Q: What does DD-PBE0 on HSE06 geometries give for a missing oxygen atom in hafnia (Pca2_1) (q = -1, S = 1/2, 4-fold coordinated O site with a mean Hf–O distance of 2.18 Å, approximate C1 symmetry) (remark: the electron may be partly the host's own)?
A: The sum of Hf atomic spin populations is 0.70 electrons and the sum of O atomic spin populations is 0.30 electrons.

Q: What does r²SCAN on HSE06 geometries give for a missing hafnium atom in HZO (Pc) (ferroelectric orthorhombic phase with alternating (001) planes of Hf and Zr, q = -3, S = 1/2, near-C1 symmetry) (remark: this charge is never the stable one)?
A: The sum of Hf atomic spin populations is -0.01 electrons, the sum of O atomic spin populations is 1.02 electrons and the sum of Zr atomic spin populations is 0.00 electrons.

Q: What does DD-PBE0 on HSE06 geometries give for a vacancy of Si in HfSiO4 (I41/amd) (charge 0, spin 1, about C1 symmetry) (remark: a lower, rearranged state exists; the state is in doubt)?
A: The sum of Hf atomic spin populations is 0.01 electrons, the sum of O atomic spin populations is 1.99 electrons and the sum of Si atomic spin populations is 0.00 electrons.